First-principles data

## bare Cu(111) vs. AlN(0001) with θ(NH2) = 0.75 and θ(NH3) = 0.25 per top Al atom, initial uptake of HfCl4 after the inhibitor 3-hexyne (100 Pa; a full layer wherever it stays), 10 Pa precursor partial pressure
transition-state theory on optB88-vdW//r2SCAN+rVV10 (no better than guessing on published processes) results
remark: r2SCAN+rVV10 missed its lab check on sticking probabilities; first steps on ideal surfaces, not a film's selectivity; the limits are for a further step that takes 1 s or no time; this approach missed its lab check on selectivity; uptake on Cu(111) is rough
lower limit of the common logarithm of the Cu(111)-to-AlN uptake-rate ratio at 150 °C: -8.0
lower limit of the common logarithm of the Cu(111)-to-AlN uptake-rate ratio at 250 °C: -9.3
lower limit of the common logarithm of the Cu(111)-to-AlN uptake-rate ratio at 350 °C: -9.6
upper end of the range of log10(rate on Cu(111) / rate on AlN) for uptake at 150 °C: 0.0
upper end of the range of log10(rate on Cu(111) / rate on AlN) for uptake at 250 °C: 0.3
upper end of the range of log10(rate on Cu(111) / rate on AlN) for uptake at 350 °C: 0.9